- BaSiZn<sub>3</sub> (I4mm, no. 107): PET-MAD-S 1.6 (machine-learned potential) B<sub>0</sub> 55 GPa
- Sc<sub>2</sub>Zn (I4/mmm, no. 139): PET-OMAD-S (machine-learned potential) B<sub>0</sub> 64 GPa
- InOY<sub>3</sub> (Pm-3m, no. 221): PET-OMAD-S (machine-learned potential) B<sub>0</sub> 84 GPa
- B20 GaPd: PBEsol B<sub>0</sub> 157 GPa
- Al<sub>2</sub>Ga<sub>5</sub>InP<sub>8</sub> (R3m, no. 160): PBEsol B<sub>0</sub> 82 GPa
- Ag<sub>2</sub>Au<sub>5</sub>Cd (Immm, no. 71): MACE-MPA-0 (machine-learned potential) B<sub>0</sub> 106 GPa
- Al<sub>2</sub>InN<sub>4</sub>Sc (I-4, no. 82): PET-OMAD-S (machine-learned potential) B<sub>0</sub> 164 GPa
- TiZrIn (P63/mmc): PBEsol B<sub>0</sub> 111 GPa
- InNa<sub>5</sub>O<sub>4</sub> (C2/m, no. 12): HSE06 B<sub>0</sub> 54 GPa
- AlPS4 (I-4): PBEsol B<sub>0</sub> 25 GPa
- Zn5SSe4 (I-4): PET-OMat-S (machine-learned potential) B<sub>0</sub> 58 GPa
- sodium antimony disulfide (R3m, no. 160): PET-OMAD-S (machine-learned potential) B<sub>0</sub> 43 GPa